Calculated properties

crystal & space group & method & result \\
\hline
Ca5AgGa2 & I4/mcm & DFT (r2SCAN) & unscreened free-carrier plasma energy ħω_p 2.34 eV; smallest eigenvalue of the unscreened plasma frequency tensor 2.12 eV; lowest plasmon excitation energy 10.46 eV; plasmonic quality factor −ε$_1$/ε$_2$ at 633 nm 0.74; solar absorptance at zero transmittance 35 %; T$_{lum}$ (film thickness 10 nm) 38 % \\
Y$_2$Cu$_5$Ga$_3$ & Ibam & DFT (r2SCAN) & unscreened free-carrier plasma energy ħω_p 4.43 eV; smallest eigenvalue of the unscreened plasma frequency tensor 4.18 eV; lowest plasmon excitation energy 13.58 eV; plasmonic quality factor −ε$_1$/ε$_2$ at 633 nm 1.6; solar absorptance at zero transmittance 28 %; T$_{lum}$ (film thickness 10 nm) 49 % \\
ScZr$_5$Al$_2$ & Pbam & DFT (r2SCAN) & unscreened free-carrier plasma energy ħω_p 2.56 eV; smallest eigenvalue of the unscreened plasma frequency tensor 2.39 eV; lowest plasmon excitation energy 15.77 eV; plasmonic quality factor −ε$_1$/ε$_2$ at 633 nm 0.15; solar absorptance at zero transmittance 38 %; T$_{lum}$ (film thickness 10 nm) 20 % \\
BaCaCu$_2$Ga$_2$ & P$\bar{3}$m1 & DFT (r2SCAN) & unscreened free-carrier plasma energy ħω_p 4.51 eV; smallest eigenvalue of the unscreened plasma frequency tensor 2.14 eV; lowest plasmon excitation energy 10.74 eV; plasmonic quality factor −ε$_1$/ε$_2$ at 633 nm 0.63; solar absorptance at zero transmittance 35 %; T$_{lum}$ (film thickness 10 nm) 36 % \\
Hf$_3$Pd$_{12}$Ga & P4/mmm & DFT (r2SCAN) & unscreened free-carrier plasma energy ħω_p 2.55 eV; smallest eigenvalue of the unscreened plasma frequency tensor 1.88 eV; lowest plasmon excitation energy 9.74 eV; solar absorptance at zero transmittance 45 %; T$_{lum}$ (film thickness 10 nm) 10 %; width of the hyperbolic region 0.00 eV \\
CaIrBi$_2$ & P4/nmm & r²SCAN+rVV10 & unscreened free-carrier plasma energy ħω_p 5.31 eV; smallest eigenvalue of the unscreened plasma frequency tensor 2.33 eV; lowest plasmon excitation energy 14.13 eV; plasmonic quality factor −ε$_1$/ε$_2$ at 633 nm 0.20; solar absorptance at zero transmittance 35 %; T$_{lum}$ (film thickness 10 nm) 29 % \\
ScMnFeC$_2$ & I$\bar{4}$m2 & DFT (r2SCAN) & unscreened free-carrier plasma energy ħω_p 4.17 eV; smallest eigenvalue of the unscreened plasma frequency tensor 3.87 eV; lowest plasmon excitation energy 12.61 eV; solar absorptance at zero transmittance 45 %; T$_{lum}$ (film thickness 10 nm) 25 %; width of the hyperbolic region 0.00 eV \\
ZnIn2Ga8 & P4/mmm & DFT (r2SCAN) & unscreened free-carrier plasma energy ħω_p 7.85 eV; smallest eigenvalue of the unscreened plasma frequency tensor 6.10 eV; lowest plasmon excitation energy 12.85 eV; plasmonic quality factor −ε$_1$/ε$_2$ at 633 nm 1.7; solar absorptance at zero transmittance 13 %; T$_{lum}$ (film thickness 10 nm) 11 % \\